Computed values

Sc-substituted GaN in the layered hexagonal phase, kept flat, with Sc at 16.7% cation-site occupancy, epitaxial constraint: wurtzite-phase (0001), biaxial strain +1%, single quasirandom configuration, Ga40Sc8N48
functional: HSE06 on r2SCAN+rVV10 geometries
remark: this method missed its lab check
calculated energy band gap (counting any defect levels): 3.09 eV

Zr-substituted perovskite SrTiO3 (1 Zr on Ti sites per 4 formula units), P4 film, (001) orientation, epitaxially clamped to SrRuO3
functional: HSE06 on r2SCAN+rVV10 geometries
remark: not checked against measurements; functionals give different space groups; for one orientation of the dopants
calculated energy band gap: 3.60 eV

La-substituted GaN in the layered hexagonal phase, kept flat, with La at 8.33% cation-site occupancy, epitaxial constraint: wurtzite-phase (0001), biaxial strain 0%, single quasirandom configuration, Ga44La4N48
functional: HSE06 on r2SCAN+rVV10 geometries
remark: this method missed its lab check
calculated energy band gap (counting any defect levels): 2.83 eV

wurtzite AlN with Ca on 8.33% of the cation sites and Ge on 8.33% of the cation sites, stress-free, one quasi-random Al40Ca4Ge4N48 cell, lowest unconstrained path found for polarization reversal in 48 formula units
functional: HSE06 on r2SCAN+rVV10 geometries
calculated energy band gap (at the transition state): 3.72 eV

antipolar orthorhombic (Pbca) ZrO2 with Ge on 6.25% of the cation sites, with the dopants filling adjacent cation planes in turn, normal to the polar phase's c axis, no external stress, supercell composition Zr30Ge2O64
functional: r²SCAN
remark: not checked against measurements
calculated energy band gap (counting any defect levels): 3.79 eV

wurtzite Al0.67Sc0.33N with Lu on 2.08% of the cation sites, stress-free, one quasi-random Al31Sc16LuN48 cell
functional: HSE
remark: this method missed its lab check
calculated energy band gap (counting any defect levels): 4.61 eV

P42/nmc Al:ZrO2 (12.5% Al on the cation sublattice, 3.12% compensating V_O on the O sublattice, dopants filling adjacent (010) cation planes in sequence, indexed in the polar-phase cell), no external stress, supercell composition Zr28Al4O62
functional: HSE
remark: not checked against measurements
calculated energy band gap (counting any defect levels): 5.54 eV

(Mg, Hf)-codoped w-AlN with Mg on 4.17% and Hf on 4.17% of cation sites, stress-free, Al44Mg2Hf2N48 SQS supercell, one configuration
functional: HSE06 on r2SCAN+rVV10 geometries
remark: this method missed its lab check
calculated energy band gap (counting any defect levels): 5.19 eV

wurtzite AlN doped with La (8.33% of all cation sites), with the dopants restricted to alternating c-planes, σ = 0, Al44La4N48 cell, lowest unconstrained +P → −P path found for 48 f.u.
functional: HSE06 on r2SCAN+rVV10 geometries
calculated energy band gap (at the transition state): 4.05 eV

gallium-doped wurtzite Al0.75Sc0.25N (8.33% of cation sites), (0001) film, εxx = εyy = 0%, single SQS cell (Al32Sc12Ga4N48), lowest unconstrained switching pathway found, 48 f.u. switched
functional: HSE06 on r2SCAN+rVV10 geometries
calculated energy band gap (at the transition state): 4.09 eV

Gd:ZrO2 in the antipolar Pbca phase, 6.25 cation% Gd, with compensating V_O on 1.56% of O sites, film constrained in plane to the (111) net of the polar phase, biaxially strained by +3%, own lowest-energy orientation, alloy modeled by one Zr30Gd2O63 SQS
functional: GGA-PBEsol
remark: not checked against measurements; 4f levels left out
calculated energy band gap (counting any defect levels): 3.64 eV

magnesium-doped wurtzite ZnO (16.7% of cation sites), ε = -3% (biaxial), (0001) film, Zn40Mg8O48 SQS supercell, collective wurtzite-to-wurtzite inversion via the layered-hexagonal geometry
functional: HSE06 on r2SCAN+rVV10 geometries
calculated energy band gap (at the transition state): 2.75 eV

polar orthorhombic (Pca21) ZrO2 with Cr on 12.5% of the cation sites and compensating vacancies on 3.12% of the O sites, stress-free, one quasi-random Zr28Cr4O62 cell
functional: r²SCAN
remark: not checked against measurements
calculated energy band gap (counting any defect levels): 1.96 eV

(Ca, Si)-codoped w-Al0.75Sc0.25N with Ca on 2.08% and Si on 2.08% of cation sites, stress-free, Al34Sc12SiCaN48 SQS supercell, one configuration
functional: HSE
remark: this method missed its lab check
calculated energy band gap (counting any defect levels): 4.74 eV

BaTiO3 in its perovskite form, (001) film at +2% biaxial strain, space group Amm2
functional: DD-PBE0 on r2SCAN+rVV10 geometries
remark: not checked against measurements
calculated energy band gap: 3.91 eV

Ce-doped tetragonal Hf0.5Zr0.5O2 (P42/nmc) with 18.8% of the cation sites substituted, stress-free, Hf13Zr13Ce6O64 SQS supercell, one configuration
functional: GGA-PBEsol
remark: not checked against measurements; the tetragonal cell is distorted, and is tetragonal only on average
calculated energy band gap (counting any defect levels): 2.05 eV

wurtzite Al0.67Sc0.33N with Hf on 6.25% of the cation sites and compensating vacancies on 2.08% of the cation sites, stress-free, one quasi-random Al28Sc16Hf3N48 cell
functional: r²SCAN
remark: the same calculation in HSE06 missed its lab check
calculated energy band gap (counting any defect levels): 2.92 eV

polar orthorhombic (Pca2_1) ZrO2, Al on 3.12% of cation sites, Gd on 3.12% of cation sites, compensating O vacancies on 1.56% of O sites, stress-free, Zr30AlGdO63 SQS supercell, one configuration
functional: HSE06 on r2SCAN+rVV10 geometries
remark: not checked against measurements; 4f levels left out
calculated energy band gap (counting any defect levels): 5.19 eV

8-formula-unit anatase TiO2 cell containing 4 F_O and 1 titanium vacancy (V_Ti), stress-free P2 structure, lowest-energy arrangement identified
functional: DD-PBE0 on r2SCAN+rVV10 geometries
remark: not checked against measurements
calculated energy band gap: 3.86 eV

Sc-substituted AlN in the layered hexagonal phase, kept flat, with Sc at 8.33% cation-site occupancy, epitaxial constraint: wurtzite-phase (0001), biaxial strain -2%, single quasirandom configuration, Al44Sc4N48
functional: HSE06 on r2SCAN+rVV10 geometries
remark: this method missed its lab check
calculated energy band gap (counting any defect levels): 3.90 eV

polar orthorhombic (Pca21) ZrO2 with Y on 6.25% of the cation sites and Ta on 6.25% of the cation sites, clamped to the polar phase's (001) plane at 0% biaxial strain, in its own lowest orientation, one quasi-random Zr28Y2Ta2O64 cell
functional: HSE06 on r2SCAN+rVV10 geometries
remark: not checked against measurements
calculated energy band gap (counting any defect levels): 5.27 eV

rutile TiO2 supercell (12 formula units) containing 1 oxygen vacancy and 2 La substituting for Ti, stress-free P1 structure, lowest-energy arrangement identified
functional: DD-PBE0 on r2SCAN+rVV10 geometries
remark: not checked against measurements; the rutile cell is probably only metastable; the rutile cell is partly reconstructed; the rutile cell can't hold a distortion that may lower it
calculated energy band gap: 3.87 eV

vacancy-compensated Cd-doped Pca2₁ Hf0.5Zr0.5O2, Cd on 6.25% of cation sites and vacancies on 3.12% of O sites, stress-free, Hf15Zr15Cd2O62 SQS supercell, one configuration
functional: HSE06 on r2SCAN+rVV10 geometries
remark: not checked against measurements
calculated energy band gap (counting any defect levels): 4.64 eV

polar orthorhombic (Pca2_1) Hf0.5Zr0.5O2, Y on 6.25% of cation sites, Ge on 3.12% of cation sites, compensating O vacancies on 1.56% of O sites, stress-free, Zr15Hf14Y2GeO63 SQS supercell, one configuration
functional: HSE06 on r2SCAN+rVV10 geometries
remark: not checked against measurements
calculated energy band gap (counting any defect levels): 5.18 eV